Simulation summary

| Crystal | Symmetry | Case | Functional | Remark | Result |
|---|---|---|---|---|---|
| O at the coincidence interface of Ir(111) with N-terminated TiN(111) | - | one solute atom per 1.02 nm², matched at 16:13 surface cells, rotated by 13.9°, TiN strained by 0.8% and 0.8% | r²SCAN | not checked against measurements; an idealized interface, with no sites tried inside the TiN | min E_seg vs. substitutional solute in bulk Ir (E_seg < 0: segregation favored) -2.24 eV |
| Mo(110) whose terrace holds 3.6 Cl atoms per nm² | - | etch step *MoCl2 + *Cl → MoCl3(g) (the Mo is an adatom, and takes Cl from the terrace), 1.12 nm² supercell | r²SCAN+rVV10 | other bonds change too | Bader charge of the reacting Cl atom at the transition state -0.67 e |
| LaOsGe3 | I4mm | r2SCAN-relaxed structure | PBEsol + Boltzmann transport with a constant mean free path | not checked against measurements | transverse ordinary magnetoresistance Δρ/ρ_0 (three-axis mean, B × mean free path = 100 T·nm) 0.57 %; transverse ordinary magnetoresistance Δρ/ρ_0 (three-axis mean, B × mean free path = 1000 T·nm) 26 %; longitudinal orbital MR (three-axis average, field × mean free path = 100 T nm) 0.19 %; longitudinal orbital MR (three-axis average, field × mean free path = 1000 T nm) 7.8 % |
| additional O atom in a-Ru70Ta30 | - | in one cell, at the most stable site, with nearby atoms Ta 2.05, Ta 2.08, Ru 2.11, Ta 2.27, Ru 2.35 Å away, without zero-point energy | PBEsol on rescaled r²SCAN geometries | not checked against measurements; a learned potential made the glass | solution energy per atom at the most stable site relative to triplet O2 gas -2.94 eV |
| amorphous InGaZnO4 | - | O atom (neighbours Ga at 1.90 Å (which has 5 O), Zn at 2.03 Å (5 O), In at 2.08 Å (4 O); 2.6 Å from the defect) at an O vacancy holding one H (charge +1; as H on metal; the missing O was bonded to 2 In, 1 Ga and 1 Zn; nearest metals In at 2.0 Å, Zn at 2.1 Å, Ga at 2.2 Å, In at 2.8 Å and Zn at 3.2 Å) | LAK on r²SCAN geometries | such values missed their lab check; a learned potential made the glass | ¹⁷O quadrupole coupling constant (C_Q) 4.34 MHz; EFG tensor asymmetry 0.58 |
| Co_2 on clean TiC(100) | - | minimum-energy configuration found, non-reacted with the surface | r²SCAN+rVV10 | this method missed its lab check | energy released per atom when isolated adatoms aggregate into the cluster (positive if exothermic) 0.44 eV; detachment energy of one atom to an isolated adatom 0.88 eV; mean adsorption energy per atom relative to free atoms (positive = exothermic) 3.40 eV |
| HfO2 | Pca21 | W_Hf, lowest-energy configuration for each charge state | HSE06 | not checked against measurements | lowest diagonal component of the elastic dipole tensor in its principal axes, for charge state +2 and a Fermi level at the valence band edge (positive if it swells the crystal) -10.6 eV; intermediate principal double-force moment of the defect (elastic dipole, positive = expansive), charge +2, Fermi level at the top of the valence band -7.3 eV; highest principal component of the elastic dipole tensor, P_max (charge state +2, Fermi level at the valence band maximum, positive for expansion of the host) 1.1 eV |
| hydrogenated a-SiC containing 42 atom % H (Si40C44H60 supercell) | - | reaction Si-C + H2O → Si-OH + H-C of one molecule with one Si-C bond, at one 1.91 Å bond picked for a low product, with the attacked Si bonded to 1 H and 3 C, and the leaving C to 1 H and 3 Si at angles of 101°, 103° and 131° to the bond | transition-state theory on r²SCAN+rVV10 | not checked against measurements; the glass is a bond-switching model; no tunnelling or back reaction | log10 of the pre-exponential factor in s⁻¹ at 25 °C, including the zero-point contribution 13.1; log10(k/s⁻¹) at 400 °C, with the molecule already next to the bond 1.9; log10 of the reaction rate per bond in s⁻¹ at 400 °C, in equilibrium with the gas at 1 bar -4.1; log10 of the pre-exponential factor in s⁻¹ at 400 °C, including the zero-point contribution 12.6; log10(k/s⁻¹) at 900 °C, with the molecule already next to the bond 6.3; log10 of the reaction rate per bond in s⁻¹ at 900 °C, in equilibrium with the gas at 1 bar 0.0 |
| NiSi | Pnma | free-standing 1.17 nm thick (010) film, 7 atomic layers | RPBE on rescaled r²SCAN geometries | - | density of states at the Fermi level 0.358 states/(eV atom) |
| amorphous InGaO_x (In/Ga = 2/1) | - | In atom (neighbours O at 2.03, 2.11, 2.11, 2.21 and 2.23 Å; nearest metal Ga at 2.97 Å; 4.57 Å from the defect) at an O vacancy (charge +1; the missing O was bonded to 2 In and 2 Ga; nearest metals In at 1.8 Å, Ga at 2.0 Å, In at 2.3 Å, Ga at 2.8 Å and Ga at 3.4 Å) | HSE06 on r²SCAN geometries | not checked against measurements; a learned potential made the glass; it may ionize in a larger cell; this method's Ga and In couplings were 30 to 70% too small in two measured radicals; the isotropic part lacks core polarization; this form is never the stable one in HSE06 | isotropic hyperfine constant A_iso of ¹¹⁵In 128 MHz; principal hyperfine parameter A_ii of ¹¹⁵In (smallest in magnitude) 125 MHz; middle eigenvalue of the In-115 hyperfine matrix (ordered by magnitude) 125 MHz; largest-magnitude principal value of the ¹¹⁵In hyperfine tensor 133 MHz |
| polar o-ZrO2 with 6.25% of the cations replaced by Ti | - | (111) thin film, in-plane biaxial strain +1%, one Zr30Ti2O64 quasirandom supercell, homogeneous ferroelectric switching along the polar/spacer layer-exchange path | r²SCAN+rVV10 | - | average anion displacement relative to the cations 0.521 Å; average effective charge carried by an anion during switching -1.96 e |
| surface reaction SiH2I2(a) → SiHI2(a) + H(a) on the Si termination of TiSi(210) (unit cell axes b < c < a) | - | - | harmonic transition-state theory on r²SCAN+rVV10//rev-vdW-DF2 | the same calculation in rev-vdW-DF2 missed its lab check on barriers; it probably has a faster way to split | log10 of the forward rate constant in s⁻¹ at 200 °C 11.0; log10 of the forward rate constant in s⁻¹ at 300 °C 11.3; log10 of the forward rate constant in s⁻¹ at 400 °C 11.6; log10 of the reactive sticking coefficient at 300 °C 0.0 |
| 4H-SiC | P63mc | O on C's site next to interstitial O, in its lowest form at each charge | r²SCAN | not checked against measurements | relaxation volume in charge state +2 with the Fermi level at the valence band maximum 9.0 Å^3; relaxation volume at charge +2, Fermi level at the bottom of the conduction band 9.7 Å^3; formation energy shift per percent of tensile biaxial (001) strain, q = +2, at E_F = E_V -496 meV/%; lowest slope of formation energy vs. tensile strain among defect orientations, uniaxial stress along [100], charge +2, Fermi level at the valence band maximum -297 meV/%; strain coefficient of the formation energy (tension positive) for uniaxial loading along [100] with free lateral relaxation, most positive over orientations, charge +2, Fermi level at E_V -1 meV/% |
| amorphous In-Ga-Zn-O (In:Ga:Zn = 2:1:3) | - | O atom (neighbours Zn at 1.93 Å (which has 4 O), Zn at 2.01 Å (4 O), In at 2.13 Å (6 O), Zn at 2.14 Å (4 O); H at 2.17 Å; 2.17 Å from the defect) with the most spin in its sphere at interstitial H (charge 0; as H on metal; nearest metals Zn at 1.6 Å, Zn at 1.7 Å, Zn at 1.9 Å, Zn at 3.2 Å and Zn at 3.2 Å) | r²SCAN | a learned potential made the glass; the structure isn't a minimum in HSE06; this form is never the stable one in HSE06 | isotropic ¹⁷O hyperfine constant a_iso -52.0 MHz; principal ¹⁷O HFCC (smallest in magnitude) -24.0 MHz; ¹⁷O hyperfine tensor eigenvalue of second-largest magnitude -25.0 MHz; ¹⁷O hyperfine coupling A_zz (largest-magnitude principal value) -106 MHz |
| Ga interstitial in a-Si3N4 | - | q = +2, ensemble mean over amorphous models, lowest-energy site in each | r²SCAN | a learned potential made the glass; the guest binds to a flaw of the glass in some cells; charge or spin leaves the guest in some cells | Bader charge on the Ga atom 1.33 e; total spin magnetic moment 1 μ_B |
| H2SO4-promoted Si–N hydrolysis of the silicon nitride model cluster Si(OH)3-NH2 in water | - | 3 more waters included explicitly, 1 mol dm⁻³ etchant with its components already associated, proceeds associatively | LC-ωPBE-D3(BJ)/SMD//B3LYP-D4 | this method missed its lab check | relative free energy of the product complex (PC) at 25 °C, with the sum of the isolated reactants set to zero -78.9 kJ mol⁻¹ |
| Ca5Si3 | I4/mcm | r2SCAN-relaxed structure | HSE06 | the structure isn't fully relaxed; its Fermi surface is small, so slight doping could change this greatly | ballistic-limit conductance per cross-sectional area, current crossing the (001) plane 0.0385 ×10¹⁵ S/m²; ballistic-limit conductance per cross-sectional area, current crossing the (100) plane 0.0337 ×10¹⁵ S/m²; ballistic-limit conductance per cross-sectional area, current crossing the (110) plane 0.0342 ×10¹⁵ S/m²; ballistic-limit conductance per cross-sectional area, current crossing the (101) plane 0.0351 ×10¹⁵ S/m²; ballistic-limit conductance per cross-sectional area, current crossing the (111) plane 0.0348 ×10¹⁵ S/m² |
| Sc:HfO2 in the antipolar Pbca phase, 12.5 cation% Sc, with compensating V_O on 3.12% of O sites | - | fully relaxed, single Hf28Sc4O62 SQS | r²SCAN | not checked against measurements | minimum pseudocubic lattice parameter 5.016 Å; intermediate-length cell edge in the pseudocubic setting 5.079 Å; longest cell edge in the pseudocubic setting 5.217 Å |
| amorphous InZnO_x (In/Zn = 5/1) | - | O atom (bonded to 2 In and 1 Zn at 1.89 to 2.08 Å), non-defective cell, melt-quench realization 2 | r²SCAN | such values missed their lab check; a learned potential made the glass | ¹⁷O quadrupole coupling constant (C_Q) -5.01 MHz; EFG tensor asymmetry 0.64 |
| silicon monovacancy near the interface of Si3N4 with the (001) face of silicon | - | 1.1 Å deep in the Si from interface 2, site with 2 N and 2 Si bonds | TASK | one site in one model; includes a wider rearrangement of the stack; the same calculation in HSE06 missed its lab check | effective correlation energy U_eff at charge state -1 0.48 eV |
| hexagonal La2O3 | P-3m1 | Si_La, charge -1, atom: O with 1 Si at 1.82 Å and 5 La at 2.59 to 2.97 Å, 1.8 Å from the defect | HSE06 ΔSCF on r²SCAN geometries | such values missed their lab check | O 1s binding energy shift with respect to the corresponding site in the pristine bulk 0.89 eV; O 1s binding energy minus its site-averaged value in the defect-free lattice 0.63 eV |
| m-phase HfO2 (P21/c) with a tin content of 6.25% of all cations | - | Hf30Sn2O64 SQS supercell, one configuration, matched to the polar phase's (001) plane at -2% biaxial strain, own lowest-energy orientation | r²SCAN+rVV10 | - | Sn effective coordination number 6.4; average bond distance of Sn to its bonded neighbors 2.090 Å; Hf effective coordination number 6.7; average bond distance of Hf to its bonded neighbors 2.108 Å; O effective coordination number 3.4; average bond distance of O to its bonded neighbors 2.107 Å |
| HNMe2 adsorbed on amorphous SiO2 with 4.1 OH per nm² | - | coverage 0.69 × 10¹⁴ cm⁻², molecular state | RPA+rSE@PBEsol//r²SCAN+rVV10 | the same calculation in CCSD(T)-corrected RPA+rSE missed its lab check; one small patch, and a learned potential made the glass; the surface is metastable, as it has a lower form; at best metastable, as a reacted form is lower in r2SCAN+rVV10 | adsorption energy (negative if bound) -0.93 eV |
| SiHMe3 adsorbed on W(110), with half a layer of O in threefold hollows (2×1) | - | coverage 0.88 per nm², intact | rev-vdW-DF2 | not checked against measurements | adsorption energy (negative if bound) -0.79 eV |
| cleavage of iodine from surface-bound SiI3N(CH3)2, with SiI2N(CH3)2 and I both staying adsorbed, on tetragonal WSi2(112) terminated by silicon | - | - | harmonic transition-state theory on rev-vdW-DF2 | this method missed its lab check on barriers | log10 of the forward rate constant in s⁻¹ at 200 °C 11.1; log10 of the forward rate constant in s⁻¹ at 300 °C 11.4; log10 of the forward rate constant in s⁻¹ at 400 °C 11.6; log₁₀(k_−1/s⁻¹), reverse step, per site with θ = 1 for each reacting adsorbate, T = 300 °C -3.7; log10 of the reactive sticking coefficient at 300 °C 0.0 |
| the gas-phase reaction RhCp(CO)(NMe3) → RhCp(NMe3) + CO | - | - | PBE0-D3(BJ) | - | Rh-C bond distance to the departing ligand in the reactant complex 1.804 Å; total WMBO to the leaving ligand 1.25; relaxed stretching force constant of the bond being broken 380 N/m; atoms-in-molecules (AIM) charge on the leaving ligand in the reactant -0.27 e; electronic dissociation energy to unrelaxed fragments 258 kJ mol⁻¹ |
| Si–N bond cleavage by aqueous HF2⁻ in the silicon nitride cluster model Si(NHSiH3)F2-NHSiH3 | - | associative attack at 1 molar etchant, with 3 more water molecules included explicitly | ωB97M-V/SMD//B3LYP-D4 | this method missed its lab check | Gibbs free energy of the third intermediate (adduct) relative to the separated reactants at 25 °C -34.1 kJ mol⁻¹; free energy ΔG of the fourth reaction intermediate referenced to infinitely separated reactants (adduct, 25 °C) -36.9 kJ mol⁻¹; ΔG(TS4) vs. separated reactants (Si–N cleavage, 25 °C) -25.5 kJ mol⁻¹; relative free energy of the product complex (PC) at 25 °C, with the sum of the isolated reactants set to zero -71.0 kJ mol⁻¹ |
| GaN with 33.3% cation-site Y doping in the layered-hexagonal (h-BN-type) phase, layers held planar | - | ε_xx = ε_yy = -1% referred to the wurtzite phase's (0001) plane, one SQS realization, Ga32Y16N48 | r²SCAN | not checked against measurements | ΔE vs. wurtzite film 358.9 meV per formula unit |
| intermediate of the gas-phase ligand exchange Ni(acac)2 + AlH3 → NiH(acac) + AlH2(acac) | - | triplet, with both the old and the new bonds; acac: acetylacetonate | ωB97X-D3(BJ) | - | length of the Ni–O bond that is cleaved in the reaction 2.03 Å; Mayer bond order of the Ni–O bond broken in the reaction 0.63; length of the Al–H bond that is cleaved in the reaction 1.69 Å; Mayer bond order of the Al–H bond broken in the reaction 0.60; r(Ni–H) for the bond made in the reaction 1.76 Å; Mayer bond index of the Ni-H bond that the reaction creates 0.39 |
| the aqueous cleavage of the Si-O bond of Si(CH3)3-OSi(OH)3 (a cluster model of a silylated oxide or low-k film) by water (helped by HF) | - | 3 further explicit waters, etchant at 1 mol/L, direct path with no adduct | r²SCAN-D4/SMD//B3LYP-D4 | this method missed its lab check | ΔG‡(25 °C, largest rise from reactants or any earlier minimum) 103.3 kJ mol⁻¹; log10 of the reaction rate per bond in 1/s from the Eyring equation at 25 °C with 1 M etchant -5.3 |
| gaseous Mn(OAc) | - | name: (acetato)manganese | binary-encounter-Bethe (BEB) theory on Hartree-Fock orbitals with an ωB97M-V threshold | not checked against measurements; Hartree-Fock's electronic state may differ from DFT's | peak total electron-impact ionisation cross-section 10.0 Å²; electron ionization (EI) cross-section peak energy 87 eV |
| [CeF3(H2O)3] in aqueous solution | - | distorted octahedral, S = 1/2 | B3LYP-D4/C-PCM with no outer waters | - | highest harmonic vibrational frequency 3840 cm^-1 |